Simulation summary

Crystal	Symmetry	System	Method	Remark	Result
the reaction Ir(CH2CHCH2)* + H* → Ir* + CH3CHCH2* on Ir(211)	-	-	rev-vdW-DF2	this method missed its lab check; only an estimate, as no saddle converged	activation barrier with respect to the separately adsorbed reactants 0.97 eV
tetragonal perovskite TiPbO₃	-	Ti-site Ta	DFT-HSE06	a further charge may be stable; this method missed its lab check	highest stable charge q 1 e; minimum stable charge q_min 0.00 e
gaseous SiH(NHtBu)2⁺	-	singlet, cation of: bis(tert-butylamido)hydridosilicon	ωB97X-D3(BJ)	-	zero-point energy correction 7.894 eV
4H-SiC	-	interstitial P diffusion, path: the lowest for long-range travel within one plane, charge +3	DFT-r2SCAN	a rival form or path lies close; not checked against measurements	ΔP_min, lowest principal value of the transition-state elastic dipole tensor less the orientational average of the ground-state one (P > 0 for expansion) -19.1 eV; intermediate principal value of the saddle-point elastic dipole tensor relative to the orientation-averaged ground state (positive = expansive) -17.7 eV; ΔP_max, largest principal elastic dipole of the transition state after subtracting the orientation-averaged ground-state dipole (positive for dilatation of the crystal) -10.7 eV
gas-phase reaction cyclo[CH(SiI3)CHCHCHCH] → cyclo[CHCHCHCHCHI] + SiI2	-	-	CCSD(T)//PBE0-D3(BJ)	the same calculation in ωB97M-V missed its lab check on main-group barriers; the saddle lies below the separated products	activation enthalpy at 298 K (one step) 261.1 kJ mol⁻¹
beta-Si₃N₄	-	Pt in an interstitial position, defect charge -1, electron spin 1/2, local symmetry ~C3h	r²SCAN on HSE06 geometries	this charge is never the stable one	spin population summed over all N atoms 0.52 electrons; spin population summed over all Pt atoms 0.35 electrons; spin population summed over all Si atoms 0.13 electrons
β-phase Ga₂O₃ (C2/m) doped on Ga sites to W/(W + Ga) = 2.5 at.% (9.5×10²⁰ W atoms/cm³)	-	periodic neutral impurity centers, 6 O in the first coordination shell, pristine r2SCAN lattice vectors, non-SOC calculation	TASK on r²SCAN geometries	the same calculation in HSE06 missed its lab check; other states lie between the host-like edges	theoretical doping-induced band gap change between the host-like band edges 0.091 eV
gas-phase reaction SnCl3(NHiPr) → SnCl3 + NHiPr	-	-	PBE0-D3(BJ)	not checked against measurements	bond dissociation enthalpy at 298 K 264.3 kJ mol⁻¹; reaction entropy ΔS_r (298 K, 1 bar) 194 J/(mol K)
interstitial B at the coincidence interface of RuAl(110) with Ta-terminated WC-type TaN(0001)	-	area per solute 1.51 nm², supercell with 6:10 surface cells, rotation angle 24.7°, in-plane strains in TaN of 1.6% and -0.5%	RPBE	not checked against measurements; an idealized interface, with no sites tried inside the TaN	ΔE_seg for the preferred segregation site, vs an interstitial site in bulk RuAl (<0 = bound) -0.75 eV
bare Si(100), with buckled dimers (p(2×2))	-	C atom (bonded to 2 H, C and Al; C-C 1.52 Å, C-Al 2.03 Å) of intact adsorbed AlEt3, coverage 0.85 per nm²	r²SCAN ΔSCF on r²SCAN+rVV10 geometries	not checked against measurements; at best metastable, as a reacted form is lower	C 1s core-level shift vs. C bonded to 2 H, C and Al in gas-phase Al(C2H5)3 -1.33 eV; initial-state part of the C 1s shift (relative to C bonded to 2 H, C and Al in gaseous AlEt3) 1.01 eV; final-state (screening) part of the C 1s shift (relative to C bonded to 2 H, C and Al in gaseous AlEt3) -2.34 eV
Si–H bond cleavage by H2O in the Si(GeH₃)(SiH₃)₂–H cluster model of SiGe in aqueous solution	-	associative pathway in pure water, 3 extra explicit H2O	ωB97M-V/SMD//B3LYP-D4	this method missed its lab check; in ωB97M-V/SMD it lies below a neighboring minimum, so is no barrier from that side	ΔG‡(TS1) relative to separated reactants (Si–O formation + 2 H transfers, 25 °C) 110.5 kJ mol⁻¹
amorphous oxide with a metal composition of In:Ga:Zn = 2:1:3	-	In atom (with a share of the trapped electrons; neighbours O at 2.02, 2.23, 2.50 and 2.57 Å; H at 2.39 Å; nearest metal Zn at 2.46 Å; 1.86 Å from the defect) at an O vacancy holding one H (charge -1; as H on metal; the missing O was bonded to 1 In, 1 Ga and 2 Zn; nearest metals In at 1.9 Å, Ga at 1.9 Å, Zn at 2.4 Å, Zn at 2.4 Å and Zn at 3.4 Å)	r²SCAN ΔSCF	not checked against measurements; a learned potential made the glass; it may ionize in a larger cell; metals trap two of the electrons, and in HSE06 such forms are almost never as stable as charge +1; without the cell's charged background, about 0.2 eV higher per unit of positive charge	ΔE_B(In 3d) with respect to the pristine-film In average -0.11 eV
H-covered Si(001)-(2×1) whose reaction site has one Ge atom directly underneath	-	reaction SiH4(g) + H* → SiH3* + H2(g) (exchange with a surface group; the molecule's Si atom gives one of its own H atoms to the leaving group, and takes the surface's) at a surface Si atom, surface supercell of 2.36 nm²	transition-state theory on ωB97M-V//r²SCAN+rVV10 with a CCSD(T) cluster correction	not checked against measurements; a lower path may exist	log10 of the reaction rate per free site in s⁻¹ from the gas at 1 Torr and 400 °C -12.3; log10 of the reaction rate per free site in s⁻¹ from the gas at 1 Torr and 600 °C -8.1; log10 of the reaction rate per free site in s⁻¹ from the gas at 1 Torr and 800 °C -5.4; log10 of the reaction rate per free site in s⁻¹ from the gas at 1 Torr and 1000 °C -3.6; log₁₀ of the first-order rate constant for reaction from the adsorbed state, in s⁻¹, at 400 °C -5.2; log₁₀ of the first-order rate constant for reaction from the adsorbed state, in s⁻¹, at 600 °C -0.8
hydroxylated α-quartz SiO₂(0001) (9.7 geminal silanols/nm²)	-	etch step (*O)2SiF2 + H2S(g) → (*O)SiF2(SH) + *OH (H2S breaking the Si-O back bond), in-plane cell area of 1.44 nm²	transition-state theory on RPBE//r²SCAN+rVV10	r2SCAN+rVV10 missed its lab check on barriers; a higher saddle may lie on the way	log10 of the reaction rate per free site in s⁻¹ from the gas phase at 1 Torr and 25 °C -37.0; log10 of the reaction rate per free site in s⁻¹ from the gas phase at 1 Torr and 250 °C -20.5; log10 of the reaction rate per free site in s⁻¹ from the gas phase at 1 Torr and 600 °C -11.6; base-10 logarithm of the first-order rate constant in s⁻¹ for reaction of the adsorbed reactant at 25 °C -28.6
ZrCl4 adsorbed on bare α-MoO3(010)	-	coverage 0.77 per nm², intact	r²SCAN+rVV10	-	net Bader charge of the adsorbate 0.06 e; vacuum level shift ΔE_vac due to adsorption 0.47 eV
cubic GaAs	-	arsenic–gallium divacancy, charge -1, spin 1/2, about Cs symmetry, nucleus: As with 4 Ga at 2.44 to 2.49 Å, 2.47 Å from the atom with the most spin, mean of 2 alike	PBEsol on HSE06 geometries	this charge is never the stable one	local spin population from Voronoi analysis 0.037 electrons
[TiO(H₂O)₅]^2+ + NH₂OH <=> [Ti(NH₂O)(OH)(H₂O)₄]^2+ + H₂O (aqueous)	-	ligand, in any protonation state: hydroxylamine	ωB97M-V/C-PCM//B3LYP-D4 with no outer waters	not checked against measurements, and ωB97M-V/SMD's mean absolute error on binding constants is 8.1 log units	logarithm of the equilibrium constant (log_10 K) at 25 °C 10.1
clean monoclinic HfO₂(001) slab	-	C atom (bonded to 2 H, O and C) of intact adsorbed EtOH, surface coverage 0.95 nm⁻²	r²SCAN ΔSCF on r²SCAN+rVV10 geometries	its lab check passed, but had no case like this; the surface is metastable, as it has a lower form; at best metastable, as a reacted form is lower	C 1s XPS peak position on a binding-energy scale zeroed at the adsorbate-free surface's vacuum level and calibrated with one measured line 292.59 eV
amorphous Ga-Zn-O with Ga:Zn = 5:1	-	O atom (neighbours Ga at 1.87 Å (which has 4 O), Ga at 1.87 Å (4 O), Ga at 1.89 Å (4 O); 2.83 Å from the defect) at an O vacancy holding one H (charge 0; as H on metal; the missing O was bonded to 3 Ga; nearest metals Ga at 1.7 Å, Ga at 1.8 Å, Ga at 2.0 Å, Ga at 3.2 Å and Ga at 3.5 Å)	DFT-r2SCAN	a learned potential made the glass; this form is never the stable one in HSE06	local s spin magnetization inside the PAW sphere 0.008 electrons; p contribution to the atom's net spin in its projector augmented-wave (PAW) sphere 0.037 electrons
initially bare Mo(100), after adsorbing 20.2 F per nm²	-	removal of one surface atom as MoF6(g), 0.79 nm² cell	r²SCAN+rVV10	not checked against measurements; a rebuilt layer, which a real surface needn't reach; an upper bound; r2SCAN+rVV10's magnetism here may be an artefact	lowest-energy removal cost among the sites examined, any ligands taken off the surface 2.37 eV
the reaction EtCpH* → (EtCp)* + H* on Si-terminated CoSi2(111)	-	EtCpH: 1-ethylcyclopentadiene	harmonic transition-state theory on rev-vdW-DF2	this method missed its lab check on barriers	log10 of the forward rate constant in s⁻¹ at 200 °C 7.6; log10 of the forward rate constant in s⁻¹ at 300 °C 8.9; log10 of the forward rate constant in s⁻¹ at 400 °C 9.8; log10 of the reverse rate coefficient in s⁻¹ per surface site at 300 °C, for unit coverages of the reacting species 7.0; log10 of the reactive uptake coefficient per gas-surface collision at T = 300 °C -0.7
gas-phase reaction AlH2(MeCp) → AlH + cyclo[C(CH3)CHCH2CHCH]	-	-	transition-state theory on r²SCAN-D4//PBE0-D3(BJ) with Lindemann falloff	the same calculation in ωB97M-V missed its lab check on main-group rates; the saddle lies below the separated products; a bond opens before this saddle, over an unknown barrier	log10 of an upper bound on the rate constant in s⁻¹ at 300 °C, in 100 Pa of N₂ -5.1
Rh	Fm-3m, cubic	free-standing 1.1 nm thick (111) film, 5 ML, T = 300 K, I ∥ [10-1]	DFT-r2SCAN	not checked against measurements; magnetic here, unlike the bulk, perhaps spuriously; functionals differ widely on its moments	ballistic conductance per unit width 25.1 G₀/nm; area-normalized ballistic conductance 1.77 ×10¹⁵ S/m²; ballistic conductance per area normalized to the bulk value 0.766; fraction of bulk conductivity at the same constant scattering time 0.616; percentage of ballistic conductance from the spin channel that dominates transport 50 %
an isolated pair of neutral Ni and Mo atoms	-	lowest electronic state found, relative to the separate atoms	scalar-relativistic CCSD(T)	not checked against measurements	two-body interaction energy at 0.3 Å separation 7608.4 eV; two-body interaction energy at 0.35 Å separation 5102.9 eV; two-body interaction energy at 0.4 Å separation 3549.5 eV; two-body interaction energy at 0.45 Å separation 2525.7 eV; two-body interaction energy at 0.5 Å separation 1848.3 eV; two-body interaction energy at 0.7 Å separation 542.8 eV